Computed values

RhPt2Bi4 (C2/m), (001) surface, 18.2 Å film; r2SCAN; density of states within about 0.2 eV of the Fermi level: 0.496 states/eV per atom
AsNOTh2 (No. 156), point defect V_Th× (next to 1 N and 3 O), relative to the pure elements, supercell of 30 atoms; MS-B86bl (remark: doubtful: it includes the strain energy of another functional's geometry); formation energy: 7.03 eV
LaCmCl6 (No. 174); PBEsol; Poisson's ratio (Hill average): 0.280; longitudinal speed of sound in a polycrystal: 3.624 km/s; transverse speed of sound in a polycrystal: 2.004 km/s; elastic Debye temperature: 227.8 K
AsNTi2 (No. 160), point defect V_Ti× (site 1 of 2), 28 atoms per supercell; HISS; density of states within about 0.4 eV of the Fermi level: 0.294 states/eV per atom
Cd4Hg2Se3Te3 (No. 156), point defect Te_Se× (site 1 of 3), relative to the pure elements, supercell of 36 atoms; r²SCAN+D3(BJ); formation energy: 0.30 eV
Bi3La4SbY4 (No. 107); r²SCAN+D3(BJ)+SOC; formation energy: -0.91 eV per atom
Ga2MgY2 (100) surface (No. 127), 14.6 Å slab; r2SCAN; density of states within about 0.2 eV of the Fermi level: 0.726 states/eV per atom
AuLaPdSn2 (No. 11); PET-OMat-S (machine-learned potential) (remark: without LO-TO splitting); highest zone-center phonon frequency: 197 cm⁻¹
Al7Ba2Zn (No. 115); r2SCAN; lattice constant a: 4.536 Å; lattice constant c: 11.35 Å
Mg2Pt9Ru (No. 123), point defect Co_Ru, 1 out of 4; r2SCAN; lattice constant a: 3.918 Å; lattice constant c: 11.78 Å; mean distance from the doped site to its 12 nearest neighbours: 2.754 Å
CrNi3Pt (No. 12); PBEsol; density of states within about 0.2 eV of the Fermi level: 1.495 states/eV per atom
La2FePdO6 (R-3), Ni substituting for Pd, 1 in 4; HSE06 (remark: not the ground state; doubtful: the cells may differ in a second way, such as a distortion that only some of them made, so their differences needn't come from the stated change); substitution energy: -3.55 eV
Al3B2P5 (No. 160); r2SCAN; lattice constant a: 3.603 Å; lattice constant c: 45.23 Å
In2NTi2 (11-20) surface (No. 166), 9.4 Å slab; AM05; work function: 3.29 eV
CaV2Ga4 (I4/mmm), (101) surface, 4.0 Å film; r2SCAN; mean distance to the nearest neighbour: 2.466 Å; distance between the film's outermost nuclei: 2.588 Å; shortest distance between two atoms: 1.849 Å
AsGa5Sb2Se3 (No. 25); HSE06; density: 5.032 g/cm³; mean distance to the nearest neighbour: 2.454 Å; lattice constant a: 4.099 Å; lattice constant b: 12.33 Å; lattice constant c: 5.904 Å; mean distance from As to its 4 nearest neighbours: 2.477 Å
Ca2FeLaO6 (No. 148), point defect V_O×, 40 atoms per supercell; r2SCAN (remark: not the ground state; doubtful); net spin moment of the cell: 12 μB
Fe3Ni4Pt (No. 65); r²SCAN+rVV10; formation energy: -0.16 eV per atom
ordered Cd0.4Zn0.6S0.4Se0.6 (11-20) surface (No. 160), 6.0 Å slab; HISS; computed band gap: 3.17 eV
MnRhP (Pnma); HSE06 (remark: doubtful: it includes the strain energy of another functional's geometry); formation energy: -0.78 eV per atom
AlAsSeZn (No. 160); HSE06; computed widest gap near the Fermi level: 2.426 eV; computed gap between filled and empty levels: 2.426 eV
alpha-AlF3 (No. 167), point defect Cl_F, 1 out of 24; PBEsol; substitution energy: 3.79 eV
GaAl5As5Sb (Pm), Sn substituting for As (site 5 of 5), 1 in 20; HSE06 (remark: doubtful: it includes the strain energy of another functional's geometry); substitution energy: 2.69 eV
hexagonal La2O2S (P-3m1), (11-20) surface, 6.0 Å film; HSE06@PBE; electron affinity: 1.33 eV
Al3Ir (0001) surface (No. 194), 7.7 Å slab; r2SCAN; density of states within about 0.2 eV of the Fermi level: 0.610 states/eV per atom
FeNiZn2 (110) surface (No. 123), 3.7 Å slab; PBEsol; net magnetic moment: 0.58 μB per atom
LiO6Sr3Ta (No. 167), point defect Li_Ta×, 44 atoms per supercell; r2SCAN; net spin moment of the cell: 4 μB; largest spin moment on one atom: 0.600 μB
HfPTi (No. 157), point defect Zr_Hf, 1 out of 9; WC (remark: doubtful: it includes the strain energy of another functional's geometry); substitution energy: -0.25 eV
Ta5Tl3 (Cmmm); PBEsol; density: 16.57 g/cm³; mean distance to the nearest neighbour: 2.901 Å; lattice constant a: 8.973 Å; lattice constant b: 9.040 Å; lattice constant c: 3.751 Å; mean distance from Ta to its 12 nearest neighbours: 3.009 Å
ordered Na0.25Li0.75CN (No. 6); PBEsol; density: 1.055 g/cm³; mean distance to the nearest neighbour: 1.499 Å; lattice constant a: 6.990 Å; lattice constant b: 3.752 Å; lattice constant c: 8.898 Å; β of the conventional cell: 94.20 °
Ti2C (I41/amd), Li substituting for Ti, 1 in 16; WC (remark: doubtful: it includes the strain energy of another functional's geometry); substitution energy: 2.66 eV
FeSi-type AlPt; EAM (force field); volume: 15.3 Å³ per atom